| Compound | Case | Theory | Remark | Result |
|---|---|---|---|---|
| pristine W(110) | Mo(CO)6 adsorbed on a full inhibitor layer of pyridine (bound by pyridine → C5H4N* + ½ H2; 4.7 per nm²), less one molecule per cell,, surface cell area 1.48 nm² | r2SCAN+rVV10 | - | nearest-neighbour distance from the molecule's O to inhibitor H 2.57 Å; precursor Mo height above the top non-hydrogen atom of the undisturbed layer 2.5 Å; Bader charge of the adsorbate -0.07 e |
| bare Cu(111) | RuO4 adsorbed on a full inhibitor layer of benzenethiol (bound by PhSH → C6H5S* + ½ H2; 5.4 per nm²), 1.48 nm² cell | r2SCAN+rVV10 | the adsorbed precursor is ionized, so this holds only at about one per cell | nearest-neighbour distance from the molecule's O to inhibitor H 2.39 Å; precursor Ru height above the top non-hydrogen atom of the undisturbed layer 2.9 Å; Bader charge of the adsorbate -0.51 e |
| clean (001) surface of C54-TiSi2 | MoO2Cl2 adsorbed on a full inhibitor layer of pyridine (bound by pyridine → C5H4N* + H*; 3.8 per nm²), surface cell area 1.57 nm² | r2SCAN+rVV10 | it binds more strongly between the inhibitors; the adsorbed precursor is ionized, so this holds only at about one per cell; the slab has a lower form | nearest-neighbour distance from the molecule's O to inhibitor H 2.16 Å; precursor Mo height above the top non-hydrogen atom of the undisturbed layer 0.4 Å; Bader charge of the adsorbate -0.84 e |
| amorphous SiO2 surface bearing 4.1 OH groups per nm² | tris(acetylacetonato)iridium adsorbed on a full inhibitor layer of (dimethylamino)trimethylsilane (bound by SiMe3(NMe2) + H* → SiC3H9* + C2H7N; 2.8 per nm²), surface cell area 1.45 nm² | r2SCAN+rVV10 | crowded by its periodic images; one patch of a glass that a learned potential made; the slab has a lower form | nearest-neighbour distance from the molecule's O to inhibitor H 2.37 Å; precursor Ir height above the top non-hydrogen atom of the undisturbed layer 2.5 Å; Bader charge of the adsorbate 0.01 e |